Calculated properties

A Ga atom (bonded to 4 O; 3.87 Å from the defect) at an O vacancy holding one H (charge +1; as H on metal; the missing O was bonded to 1 In, 2 Ga and 1 Zn; nearest metals Ga at 1.8 Å, Zn at 2.1 Å, In at 2.3 Å, Ga at 2.3 Å and Ga at 3.4 Å) in amorphous InGaZnO4 was studied in LAK on r2SCAN geometries (remark: such values missed their lab check; a learned potential made the glass), where its nuclear quadrupole coupling constant C_Q of ⁷¹Ga equals 27.6 MHz.
The reaction Si-O + H2O → Si-OH + H-O of one molecule with one Si-O bond in amorphous SiO2 of ordinary density, built by bond switching (mean over 3 typical bonds) was studied in PBE0-D3(BJ) on r2SCAN+rVV10 geometries (remark: barely checked against measurements; the glass is a bond-switching model; probably about 0.2 eV too low, to judge by coupled cluster on molecules; at some sites the attacked bond doesn't fully break; at some sites a higher saddle may lie on the way), where its E_TS (vs. free gas + empty glass) equals 1.66 eV and its E_a (from the molecule's lowest state next to the bond) equals 2.02 eV.